First-principles data

OH-covered SiO2 (101) surface (α-cristobalite model) with 4.9 (Si-O)3Si-OH groups per nm², etch step (*O)2ZrF2 + HF(g) → (*O)ZrF3···*OH (HF adding across the Zr-O back bond; once the site has reacted with 1 HF; Zr in place of the reacting Si atom; the site also has a dative bond to *OH), 1.63 nm² cell by r2SCAN+rVV10 -> change in zero-point energy from the adsorbed state to the transition state -0.07 eV, zero-point energy correction to the transition-state energy, relative to the separated reactants 0.01 eV, change in zero-point energy on adsorption, before reaction 0.08 eV, zero-point energy correction to the reaction energy, from separated reactants to product 0.10 eV
otherwise H-covered Si(001) with a (2×1) reconstruction, reaction SiH2Cl* + H* → SiH2* + HCl(g) (elimination from an adsorbed fragment; the group's Cl leaves with the other site's H, and its Si atom bonds to that site) at the two atoms of one dimer (Si-SiH2Cl and Si-H), 2.36 nm² cell by r2SCAN+rVV10 -> zero-point-energy correction to the energy barrier from the initial state of the path -0.11 eV, ZPE contribution to the reaction energy, taken to the separated products -0.09 eV